DFT results

PtFe₃B₂ (Fmm2, #42) was studied in SevenNet-l3i5 (machine-learned potential), where its lowest optical phonon frequency at Γ (imaginary shown as negative) equals -251.0 cm-1.
Sc2VMoGa2 (P-4m2) was studied in PET-OMat-S (machine-learned potential), where its lowest optical phonon frequency at Γ (imaginary shown as negative) equals 103.3 cm-1.
KRbCsSb (F4̄3m, #216) was studied in r²SCAN, where its lowest optical phonon frequency at Γ (imaginary shown as negative) equals 48.68 cm-1.
PbFe₃Ge₂ (P6̄m2, #187) was studied in HSE, where its lowest optical phonon frequency at Γ (imaginary shown as negative) equals 86.70 cm-1.